Formula  Symmetry  Functional  Unsigned quadrupole coupling constant (QCC) of Ca [MHz]  Highest pure quadrupole resonance frequency of calcium [MHz]
Pd₉Ca₂Ba  #166  DFT (r2SCAN)  0.628  0.135